Computed values

We ran r2SCAN on r2SCAN+rVV10 geometries on a surface N atom (bonded to 3 H and Hf; donating an H bond to O; 0.9 Å above the adsorbate-free surface's top heavy atom) beside reacted HCOOH (split into CHO2 (on Hf) and H (on N)) on HfO2(001) (monoclinic, aminated, 3.8 bridging NH2 + 3.8 bridging OH per nm²) (adsorption density 0.95 nm⁻²) (remark: the surface is metastable, as it has a lower form; other products may be lower) and found that its Bader atomic charge q(N) in the electronic ground state is -1.28 e and its Bader charge of N with the core hole (hole charge included) is -1.30 e.
We ran LAK on r2SCAN geometries on a Zn atom (bonded to 5 O; 3.85 Å from the defect) at an O vacancy holding two H (charge +2; as one H on metal and a hydroxyl; the missing O was bonded to 2 In and 1 Ga; nearest metals In at 2.0 Å, In at 2.1 Å, Ga at 2.8 Å, Ga at 3.0 Å and Ga at 3.4 Å) in In-Ga-Zn oxide (amorphous, 3:2:1 metal atomic ratio) (remark: such values missed their lab check; a learned potential made the glass) and found that its QCC C_Q for Zn-67 is 21.9 MHz.
When the complex formed by a missing Zn atom and W at the In position (VZn–WIn) in InGaZnO4 (space group P2/m) (ordered-cation cell, In site, coordination number 6 (O), d_avg = 2.19 Å, M = 1 μB (q = +2), M = 0 μB (q = +1)) is calculated with HSE (remark: such energies were too low in their lab check), the vertical transition energy for radiative electron capture, initial charge state +2 is 1.16 eV and the vertical hole photoionization energy of the defect in charge state +2 is 1.86 eV.
When H atom transfer from adsorbed CH3N(CH2)CH2CH2N to the Al-terminated Ni2Al3(10-11) surface, leaving CH2N(CH2)CH2CH2N* is calculated with harmonic transition-state theory on r2SCAN+rVV10//rev-vdW-DF2 (remark: the same calculation in rev-vdW-DF2 missed its lab check on barriers), the log₁₀ of the forward rate constant kf (s⁻¹) at 200 °C is -3.6, the log₁₀ of the forward rate constant kf (s⁻¹) at 300 °C is -0.8, the log₁₀ of the forward rate constant kf (s⁻¹) at 400 °C is 1.3 and the log10 kb (s⁻¹ per site, unit coverages) at 300 °C is -3.4.